Calculated properties

NiPr2BaO5 (#71) | r2SCAN | bulk modulus B_0: 129 GPa
Zn2CaF6 (#60) | r2SCAN+rVV10 | bulk modulus B_0: 93 GPa
Pd2ThY (#26) | r2SCAN | bulk modulus B_0: 99 GPa
Fe3Ca3N5 (#2) | r2SCAN | bulk modulus B_0: 110 GPa